First-principles data

BaPt6B4 in P-3m1; DFT-r2SCAN; width of the hyperbolic range of photon energy 0.05 eV; chroma C* 11; lightness L* 74; redness a* -2; yellowness b* 10; least plasma energy over polarisations 3.97 eV
TlBiZr2Cl4 in P-6m2; r2SCAN+rVV10; width of the hyperbolic range of photon energy 0.40 eV; chroma C* 9; lightness L* 67; redness a* 0.00; yellowness b* -9; least plasma energy over polarisations 0.31 eV